Simulation summary

[PBE+D3(BJ)] AlBNAs (space group P-6m2): conduction-band effective mass = 0.15 mₑ
[WC] InBN2 (space group P3m1, no. 156), constrained to the GaBN2 lattice: conduction-band effective mass = 0.30 mₑ
[PBE+U] wurtzite ZnO (space group P63mc, no. 186), [1-100] axis strained by +2%, remaining dimensions unchanged: conduction-band effective mass = 0.20 mₑ [expt.: unstrained ZnO (wurtzite, P63mc): electron mass = 0.27 m_e]
[DFT-PBE] Sr3Bi2O8 (space group R-3m, no. 166): conduction-band effective mass = 0.28 mₑ
[rSCAN] Ga2TeSe (space group P63mc, no. 186) (remark: doubtful): conduction-band effective mass = 0.14 mₑ
[WC] alpha-CsSO2F (space group Pnma), -3% biaxial strain in the (001) plane: conduction-band effective mass = 3.30 mₑ
[DFT-PBE] CdZn3S4 (space group P3m1): conduction-band effective mass = 0.16 mₑ
[DFT-PBE] CsSi (space group I41/acd), +0.75% biaxial strain in the (100) plane: conduction-band effective mass = 0.48 mₑ
[DFT-PBE] MgPb2S2Se (space group Imm2, no. 44), (100) biaxial strain, ε = +0.5%: conduction-band effective mass = 0.24 mₑ
[DFT-PBE] HgBr2, 2D form: conduction-band effective mass = 0.56 mₑ
[RPBE] LiAsO3 (space group R-3c, no. 167), (0001) biaxial strain, ε = +0.5%: conduction-band effective mass = 0.45 mₑ
[DFT-PBEsol] RbAgAu6S4 (space group Cm, no. 8) (remark: doubtful): conduction-band effective mass = 1.08 mₑ
[DFT-r2SCAN] NaMn2InTe4 (space group I-42m): conduction-band effective mass = 0.73 mₑ
[rev-vdW-DF2] BiCl (space group C2/m, no. 12): conduction-band effective mass = 0.15 mₑ
[GFN1-xTB (tight binding)] B4SbP3 (space group P-43m, no. 215), (110) biaxial strain, ε = +3%: conduction-band effective mass = 0.15 mₑ
[DFT-PBE] SnGe4Si7 (space group Cm, no. 8), [010] axis strained by +2.25%, remaining dimensions unchanged (remark: doubtful: the gap is so narrow that the bands may be inverted): conduction-band effective mass = 0.12 mₑ
[DFT-r2SCAN] La2YAlO6 (space group P-6m2, no. 187) (remark: doubtful): conduction-band effective mass = 0.80 mₑ
[DFT-PBEsol] thortveitite-type In2Ge2O7 (space group C2/m), -1.2% uniaxial strain along [001]: conduction-band effective mass = 0.24 mₑ
[DFT-PBE] Sc2InAl2N5 (space group R-3m, no. 166), (11-20) biaxial strain, ε = -3.6%: conduction-band effective mass = 0.41 mₑ
[LAK] Sr2ScNbO6 (space group I4/m, no. 87), +1.5% [100] uniaxial strain (remark: doubtful: the result may have an error that comes from the set-up or the analysis): conduction-band effective mass = 0.84 mₑ
[LDA (VWN)] 1T-SnSSe, +1.5% biaxial strain parallel to (0001), zero out-of-plane strain: conduction-band effective mass = 0.31 mₑ
[DFT-PBEsol] Ba3B2As4 (space group P212121, no. 19), (010) biaxial strain, ε = +2% (remark: doubtful): conduction-band effective mass = 1.11 mₑ
[DFT-PBE] InSc3O6 (space group Pm, no. 6): conduction-band effective mass = 0.53 mₑ
[DFT-r2SCAN] PF5 (space group P63/mmc): conduction-band effective mass = 0.68 mₑ